DFT results

monoclinic Ga8PAs4Sb3 (space group Cm), neutral Sb-on-As antisite (site 2 of 4), 32-atom cell
functional: HSE06
mean outward relaxation of the nearest neighbours around the defect: 0.112 angstrom
maximum host-atom displacement: 0.145 angstrom

Sr2Zn4Ga3Ge (space group C222), neutral Ga-on-Zn antisite (site 3 of 3), 30-atom cell
functional: r2SCAN
mean outward relaxation of the nearest neighbours around the defect: 0.032 angstrom
maximum host-atom displacement: 0.042 angstrom

rhombohedral MnZnTi2O6 (space group R3), neutral O vacancy defect (site 2 of 2), 40-atom cell
functional: r2SCAN
mean outward relaxation of the nearest neighbours around the defect: -0.114 angstrom
maximum host-atom displacement: 0.689 angstrom

TaPd14Cu (space group P4/mmm), neutral Cu-on-Pd antisite (site 3 of 5), 32-atom cell
functional: r2SCAN
mean outward relaxation of the nearest neighbours around the defect: -0.024 angstrom
maximum host-atom displacement: 0.040 angstrom

NiAs-type magnesium selenide, neutral Mg vacancy defect, 36-atom cell
functional: r2SCAN
mean outward relaxation of the nearest neighbours around the defect: 0.038 angstrom
maximum host-atom displacement: 0.157 angstrom

In8P5As2Sb (space group Amm2), neutral P vacancy (site 1 of 2), 32-atom cell
functional: r2SCAN
mean outward relaxation of the nearest neighbours around the defect: -0.169 angstrom
maximum host-atom displacement: 0.218 angstrom

monoclinic Cs2AcLaS4 (space group P2/m), neutral La-on-Ac antisite, 32-atom cell
functional: r2SCAN
mean outward relaxation of the nearest neighbours around the defect: -0.068 angstrom
maximum host-atom displacement: 0.070 angstrom

Tl2SeBr6 (space group I4/m), neutral Se vacancy, 36-atom cell
functional: r2SCAN
mean outward relaxation of the nearest neighbours around the defect: -0.110 angstrom
maximum host-atom displacement: 1.788 angstrom

rhombohedral YRh4Ga2Al (space group R-3m), neutral Y vacancy defect, 32-atom cell
functional: r2SCAN
mean outward relaxation of the nearest neighbours around the defect: -0.104 angstrom
maximum host-atom displacement: 0.173 angstrom

Ga4Se3Te3 (space group Cm), neutral Se vacancy (site 2 of 3), 30-atom cell
functional: r2SCAN
mean outward relaxation of the nearest neighbours around the defect: 0.149 angstrom
maximum host-atom displacement: 1.558 angstrom

monoclinic Sn6Ge9Si (space group Cm), neutral Sn vacancy defect (site 6 of 6), 32-atom cell
functional: r2SCAN
remark: doubtful: a label or description may not fit the structure that was computed
mean outward relaxation of the nearest neighbours around the defect: -0.733 angstrom

SrRuCoO6 (space group P312), neutral O vacancy, 27-atom cell
functional: r2SCAN
mean outward relaxation of the nearest neighbours around the defect: 0.224 angstrom
maximum host-atom displacement: 0.281 angstrom

tetragonal Hg4SSe2Te (space group I-42m), neutral Se vacancy defect, 32-atom cell
functional: r2SCAN
mean outward relaxation of the nearest neighbours around the defect: -0.100 angstrom
maximum host-atom displacement: 1.208 angstrom

tetragonal Ge11Si (space group P-4m2), neutral Si-on-Ge antisite (site 3 of 6), 24-atom cell
functional: r2SCAN
mean outward relaxation of the nearest neighbours around the defect: -0.037 angstrom
maximum host-atom displacement: 0.038 angstrom

tetragonal ThIrSi3 (space group I4mm), neutral Si-on-Ir antisite, 25-atom cell
functional: r2SCAN
mean outward relaxation of the nearest neighbours around the defect: 0.108 angstrom
maximum host-atom displacement: 0.135 angstrom

tetragonal Hf7TiC8 (space group P4/mmm), neutral Hf vacancy defect (site 4 of 4), 32-atom cell
functional: r2SCAN
mean outward relaxation of the nearest neighbours around the defect: 0.088 angstrom
maximum host-atom displacement: 0.090 angstrom